DFT results

formula; space group; system; method; remark; result
θ-Al2O3; C2/m; Fe migration by the interstitial mechanism, path: the lowest for long-range travel along one line, charge +3; r²SCAN; "a rival form or path lies close; the supercell may bias an open shell's anisotropy; not checked against measurements"; "dE_m/dε for in-plane biaxial strain, (001) plane (ε > 0 in tension) -23 meV/%; strain derivative of the migration barrier for uniaxial stress along [100] (tensile strain positive) -3 meV/%"
Si2N2O; Cmc21; interstitial vanadium diffusion, path: the lowest for long-range travel along one line, charge +2; PBEsol; "a rival form or path lies close; the supercell may bias an open shell's anisotropy; not checked against measurements"; "dE_m/dε for in-plane biaxial strain, (001) plane (ε > 0 in tension) -109 meV/%; strain derivative of the migration barrier for uniaxial stress along [100] (tensile strain positive) 10 meV/%"
wurtzite BeO; P63mc; Ag migration by the interstitial mechanism, path: the lowest for long-range travel within one plane, charge 0; r²SCAN; "a rival form or path lies close; the supercell may bias an open shell's anisotropy; not checked against measurements"; "dE_m/dε for in-plane biaxial strain, (001) plane (ε > 0 in tension) -117 meV/%; minimum strain derivative of the migration barrier over orientations, uniaxial stress along [100] (tensile strain positive) -100 meV/%; maximum strain derivative of the migration barrier over orientations, uniaxial stress along [100] (tensile strain positive) 15 meV/%"
zircon-type HfSiO4; -; interstitial Mn diffusion, path: the lowest for long-range travel along one line, charge +3; r²SCAN; "the supercell may bias an open shell's anisotropy; not checked against measurements"; "dE_m/dε for in-plane biaxial strain, (001) plane (ε > 0 in tension) -49 meV/%; strain derivative of the migration barrier for uniaxial stress along [100] (tensile strain positive) -23 meV/%"
cubic Sc2O3; Ia-3; Fe migration by the vacancy mechanism, path: the lowest for long-range travel, on Sc's site, paired with a vacancy of Sc, charge -3; PBEsol; "a rival form or path lies close; the supercell may bias an open shell's anisotropy; not checked against measurements"; "dE_m/dε for in-plane biaxial strain, (001) plane (ε > 0 in tension, min. over orientations) -40 meV/%; rate of change of the diffusion barrier with equibiaxial tensile strain in the (001) plane, highest value over orientations 123 meV/%; minimum strain derivative of the migration barrier over orientations, uniaxial stress along [110] (tensile strain positive) -59 meV/%; maximum strain derivative of the migration barrier over orientations, uniaxial stress along [110] (tensile strain positive) 87 meV/%"